{"compound": "Ag8Zn2Ga", "system": "(001) film, roughly 12 angstroms thick, using the ordered phase's crystallographic axes, outermost silver atoms replaced by lithium", "method": "hybrid DFT (HSE06)", "WF [eV]": 3.2}
{"compound": "SrNi2Si", "space_group": "Pmmn", "system": "(100) surface, 7.9 Å thick film", "method": "HSE12s", "remark": "doubtful: it includes the strain energy of another functional's geometry", "surface energy [J m-2]": 1.3}